[HSE06] Cs₂GeI₄ [Fmm2, #42]: theoretical VBM–CBM gap = 1.4 eV
[HSE06] CsRb₂P [Fm-3m, #225]: theoretical VBM–CBM gap = 1.7 eV